Computed values

Calculations on the (110) surface plane of Hf$_{4}$Ru$_{5}$Sn (space group No. 123) (d$_{slab}$ = 9.1 Å) with r²SCAN+SOC (remark: doubtful) yield a density of states within about 0.2 eV of the Fermi level of 0.552 states/eV per atom. Calculations on the (100) surface plane of LuCuAs$_{2}$ (space group No. 129) (d$_{slab}$ = 5.7 Å) with vdW-DF yield a computed band gap of 0.0 eV.